Formula  Case  Method  Ti–O(ligand carboxyl) bond distance (mean) [angstrom]  Average titanium–oxo bond length [angstrom]  Average Ti–OH₂ bond length [angstrom]  Number of solute–H···OH₂ hydrogen bonds to the outer waters  Number of hydrogen bonds donated to the solute by outer-shell water molecules
[TiO(C2H4O2)2(H2O)3]2+ (solvent: water)  octahedral, singlet, ligand bound by 2 carboxyl O, protonated at carboxyl O ×2; ligand, in any protonation state: acetate  B3LYP-D4/C-PCM with 12 explicit outer waters  2.054  1.641  2.205  7  2